Calculated properties

cubic Al4Sb3As(110) (space group P-43m, #215), outermost layer Al2SbAs, subsurface Al, from the bulk band edges / r2SCAN+rVV10 / electron affinity (EA): 3.94 eV
tetragonal zirconium gallium silicide Zr4GaSi(100) (space group I422, #97), outermost layer half a plane of GaSi, subsurface 2 Zr / r2SCAN / mean tensile surface stress (τ11 + τ22)/2: 2.2 N/m